DFT results

When C12H26N2O10 [P-1] is calculated with r²SCAN+rVV10, the me* along a is 2.6 m_0 and the me* (18° from [1−1−1]) is 23 m_0.
When BiFeVO5 [P-1] is calculated with r²SCAN+U, the hole mass 6° off the c-axis is 10 m_0 and the effective hole mass along a direction 13 degrees from the crystallographic b axis is 16 m_0.
When C6H4Cl2CoN2 [Pnma] is calculated with r²SCAN+rVV10 shifted to the HSE06 gap, the long-wavelength refractive index is 1.72, the ε∞ is 2.96, the 589 nm refractive index is 1.75, the birefringence Δn at long wavelengths is 0.284, the birefringence (λ = 589 nm) is 0.302 and the Abbe's number is 33.
When Sc6InSn [P4/mmm] is calculated with DFT-r2SCAN, the number of 5s electrons per tin atom in filled states is 1.4, the mean energy of the filled tin 5s states measured from the Fermi level is -7.93 eV, the number of 5p electrons per tin atom in filled states is 3.5 and the mean energy of the filled tin 5p states measured from the Fermi level is -2.63 eV.
When Rh3InSnSe2 [R-3m] is calculated with DFT-r2SCAN, the mean energy of the filled tin 5s states measured from the Fermi level is -7.71 eV, the number of 5p electrons per tin atom in filled states is 2.3, the mean energy of the filled tin 5p states measured from the Fermi level is -3.59 eV, the number of 4p electrons per selenium atom in filled states is 4.2 and the mean energy of the filled selenium 4p states measured from the Fermi level is -4.48 eV.
We ran DFT-r2SCAN on V3Ru3Rh2 [Pmmm] and found that its imaginary part of the dielectric constant due to interband transitions at 3 eV is 29 and its imaginary part of the dielectric constant due to interband transitions at 5 eV is 8.5.
We ran DFT-r2SCAN on MnRhSn [P63/mmc] and found that its enthalpy of formation is -0.4 eV atom⁻¹.
When Cu2MoS4 [P-42m] is calculated with r²SCAN+rVV10, the electron effective mass mn* (density of states) is 2.0 m_0, the effective conduction band density of states (300 K) is 7.3e+19 cm⁻³, the splitting between the lowest and second-lowest conduction bands is 0.25 eV, the mh is 1.2 m_0, the m*_DOS,h is 2.0 m_0 and the NV (300 K) is 7e+19 cm⁻³.
We ran DFT-r2SCAN on Sc3CuAl3Ge2 [P-62m] and found that its average QTAIM charge of Sc is 1.49 e, its average QTAIM charge of Cu is -2.50 e, its average QTAIM charge of Al is 0.93 e and its average QTAIM charge of Ge is -2.38 e.
When Fe3Co [Immm] is calculated with DFT-r2SCAN, the logarithmic volume derivative of the magnetic moment is 0.47 and the bulk modulus (K) is 190 GPa.
We ran r²SCAN+rVV10 on ErHBr2 [R3m] (remark: 4f levels left out) and found that its calculated minimum direct band gap is 4.18 eV.
We ran DFT-r2SCAN on CsCl-type NiGa and found that its shortest Ni–Ga distance is 2.49 Å.